DFT results

1. Fe-Pt-Ag compound FePt$_{2}$Ag (space group P4/mmm): r2SCAN+rVV10 lowest zone-center optical phonon frequency (negative if imaginary) 77.10 cm-1